Calculated properties

CdCu2GeTe2Se2(001) slab (C2, No. 5), top layer a half layer of Cd, then Te, from the bulk band edges by HSE06 hybrid DFT → VBM depth below vacuum 5.21 eV
beta-trisilicon tetranitride (P6_3/m, No. 176), Si_i center by HSE06 hybrid DFT → ZPL (e⁻ capture at q = +2) 3.69 eV, structural relaxation energy after a defect of charge +2 captures an electron 0.62 eV, average phonon energy for electron capture in charge state +2 84 meV, S (Huang–Rhys, lower bound) for e⁻ capture at q = +2 7.3, classical activation energy for non-radiative electron capture by a centre of charge +2 3.82 eV, luminescence peak if a centre of charge +2 captures an electron radiatively 3.07 eV
FexMn1−xB4 (x = 0.5) (Pnnm, No. 58), substitutionally disordered alloy by r2SCAN meta-GGA → average magnitude of the local Fe spin moment (atomic spheres) 0.11 Bohr magnetons, average magnitude of the local Mn spin moment (atomic spheres) 0.63 Bohr magnetons
WCu2O4 (P-1, No. 2), N_O center, Wyckoff position 2i (0.13, 0.66, 0.6) by HSE06 hybrid DFT (remark: further charges may be stable) → charge-state transition level (0/-) referenced to the VBM 0.62 eV, charge-state transition level (0/-) under the CBM 1.72 eV
AlGeP (P3m1, No. 156), C_P center, crystallographic site 1c: x/a = 2/3, y/b = 1/3, z/c = 0.41 by r²SCAN with HSE06 band edges → charge-state transition level (0/-) referenced to the VBM 0.04 eV, charge-state transition level (0/-) under the CBM 1.25 eV
MgO (Fm-3m), N on O's site next to Sc on Mg's site by HSE06 hybrid DFT (remark: shallow levels aren't counted) → highest stable charge state 2 e, q_min (most negative stable charge) 0 e
MgHfF6 (Fm-3m), (100) surface, ending in half a plane of F over MgHfF4 by r2SCAN meta-GGA → occupied surface-state energy relative to the VBM 0.41 eV, scalar surface stress ½ Tr f (positive if tensile) 0.9 N/m
LaAsS3 (Pna21), (100) surface, ending in S over S by r2SCAN meta-GGA → calculated Eg(surface) 1.39 eV
ordered Mg0.25Hg0.75Se (P-43m, No. 215), Al_Mg center by HSE06 hybrid DFT → charge-state transition level (+/0) referenced to the VBM 0.77 eV, charge-state transition level (+/0) under the CBM 0.00 eV
CaAl2O7B2 (R-3c, No. 167), La_Ca center by r²SCAN with HSE06 band edges → charge-state transition level (+/0) referenced to the VBM 5.69 eV, charge-state transition level (+/0) under the CBM 0.89 eV, charge-state transition level (0/-) referenced to the VBM 6.13 eV, charge-state transition level (0/-) under the CBM 0.45 eV
AlCu2BSe4 (I-4, No. 82), N_Se center, under the most favorable growth conditions for the defect by r²SCAN with HSE06 band edges → formation energy at the VBM for charge state 0 3.57 eV, formation energy at the VBM for charge state -1 3.67 eV
potassium indium pyrophosphate(110) slab (P2_1/c, No. 14), top layer O, then a half layer of K2O2 and K by r2SCAN meta-GGA → out-of-plane displacement of outer oxygen atoms (positive away from the slab centre) 0.03 Å
La3InTe6 (Cmc21), (010) surface, ending in 2 Te over Te by r²SCAN+rVV10 → surface energy per unit area 0.74 J/m2
SrCuTeF (P4/nmm), Cu on Sr's site by r²SCAN with HSE06 band edges (remark: further charges may be stable) → charge-state transition level (-/3-) referenced to the VBM 2.33 eV, charge-state transition level (-/3-) under the CBM 0.21 eV
In2CuAsTe2(116) slab (I-4m2, No. 119), top layer Te, then CuIn2As by r²SCAN+rVV10 → out-of-plane displacement of outer tellurium atoms (positive away from the slab centre) 0.10 Å
Cu7LaO12(110) slab (Im-3, No. 204), top layer 2 O, then Cu4O2, from the bulk band edges by r2SCAN meta-GGA → VBM depth below vacuum 6.96 eV
hexagonal boron nitride, diffusion of interstitial Ag, charge state 0, unpaired electrons: 1 by RPA+ on HSE06's orbitals (remark: The program warned of lost_moment; this method missed its lab check) → energy barrier for diffusion within the (0 0 1) plane 0.05 eV
wollastonite (CaSiO3) (P-1), Si vacancy, site 2i at 0.23 0.55 0.32 by r²SCAN with HSE06 band edges (remark: further charges may be stable) → charge-state transition level (-/2-) referenced to the VBM 3.45 eV, charge-state transition level (-/2-) under the CBM 3.21 eV, charge-state transition level (2-/3-) referenced to the VBM 4.63 eV, charge-state transition level (2-/3-) under the CBM 2.03 eV, charge-state transition level (3-/4-) referenced to the VBM 5.09 eV, charge-state transition level (3-/4-) under the CBM 1.57 eV
NiAs-type BiRh by r2SCAN meta-GGA → calculated bandgap energy 0.00 eV; vs experimental value: band gap = 0 eV (B8_1, a metal, no gap)
HgBaSe2 (Pmc2_1, No. 26), Hg_Se center, 2a (0, 0.23, 0.62) by HSE06 hybrid DFT → charge-state transition level (2+/0) referenced to the VBM 1.19 eV, charge-state transition level (2+/0) under the CBM 0.38 eV, charge-state transition level (0/2-) referenced to the VBM 1.55 eV, charge-state transition level (0/2-) under the CBM 0.01 eV
ZnNa2B6O11(20-1) slab (C2/c, No. 15), top layer a half layer of B, then O, from the bulk band edges by r2SCAN meta-GGA → VBM depth below vacuum 6.84 eV
ordered Hg0.75Cd0.25S (Pmn2_1, No. 31), S_i center by r²SCAN+rVV10 with HSE06 band edges (remark: further charges may be stable) → zero-phonon line energy E_ZPL for capture of a hole by the defect with charge 0 0.45 eV, dFC (hole capture, initial charge state 0) 0.32 eV, average vibrational quantum for hole capture by a center of charge 0 26 meV, classical barrier for nonradiative hole capture in charge state 0 0.01 eV
RhBa4Se (C2/m, No. 12) by r²SCAN+rVV10 → E_f -0.84 eV/atom
AlCu(010) slab (Pnma, No. 62), top layer AlCu, then AlCu by r2SCAN meta-GGA → E_vac − EF 4.70 eV
CrxMn1−xAs (x = 0.75) (P6_3/mmc, No. 194), substitutionally disordered alloy by r2SCAN meta-GGA → mean atomic volume 17.2 A^3/atom
orthorhombic Ba2SiO4 (Pnma), (100) surface, ending in Ba over 3 O, Si and BaO, from the bulk band edges by r2SCAN meta-GGA → conduction band minimum below the vacuum level -0.09 eV
CuAlS2 (P-4m2), (001) surface, ending in half a plane of Cu over S, from the bulk band edges by r2SCAN meta-GGA → VBM depth below vacuum 4.77 eV
MoO3-II (P21/m), Cl on O's site, site 2e at 0.23 0.25 0.45, in equilibrium with the phases into which the crystal would decompose by r²SCAN+rVV10 with HSE06 band edges (remark: further charges may be stable) → formation energy at the VBM for charge state +1 -0.32 eV, formation energy at the VBM for charge state 0 1.83 eV
Sc4S3 (Cmmm, No. 65) by r2SCAN meta-GGA → nearest-neighbour bond length d(Sc–S) 2.55 Å
CuZn2AlS4 (I-42m), (001) surface, ending in half a plane of Zn over 2 S, from the bulk band edges by HSE06 hybrid DFT → VBM depth below vacuum 5.80 eV
Eu3NbO6 (P21/c) by r2SCAN meta-GGA → nearest-neighbour bond length d(Nb–O) 1.99 Å, nearest-neighbour bond length d(Eu–O) 2.35 Å
wurtzite GaN (P63mc), interstitial H next to interstitial N by HSE06 hybrid DFT → charge-state transition level (2+/+) referenced to the VBM 0.08 eV, charge-state transition level (2+/+) under the CBM 3.12 eV, charge-state transition level (+/0) referenced to the VBM 1.72 eV, charge-state transition level (+/0) under the CBM 1.48 eV